First-principles data

compound, symmetry, system, functional, formation energy [eV]
trigonal Ca6Pd2Ge, No. 157, "neutral C interstitial defect, 27-atom cell, from the pure elements", PET-MAD-S 1.6 (machine-learned potential), 0.93